Computed values

We ran PBEsol ΔSCF on r2SCAN+rVV10 geometries on a C atom (in C10H24N3W; bonded to 3 H and N; one of 2 alike) of the adsorbed product of the step O-H* + W(NtBu)2(NMe2)2 → O-W(NtBu)2(NMe2)* + HNMe2 on (101) surface of α-cristobalite SiO2 with a single-silanol density of 4.9 nm⁻² (θ = 0.61 nm⁻²) (remark: not checked against measurements; the product may have lower forms) and found that its core-level C 1s binding-energy shift (relative to C bonded to 3 H and N in gaseous W(NtBu)2(NMe2)2) is 0.34 eV.